Calculated properties

Crystal & Space group & Case & Theory & Remark & Result \\
\hline
orthorhombic SnGa$_{2}$Ti$_{5}$ & Fmmm & point defect Ge$_\text{Sn}$, 1 in 4 & PBEsol & - & mean density of states in a window of roughly ±0.4 eV centred on E$_{F}$ 1.228 states/eV per atom \\
tetragonal Ga$_{3}$Pd$_{4}$Ca$_{2}$Si & P$\bar{4}$m2 & - & MACE-MPA-0 (machine-learned potential) & doubtful: it relaxed to a cell whose proportions differ from the given one's by over 8% & formation enthalpy -0.73 eV per atom \\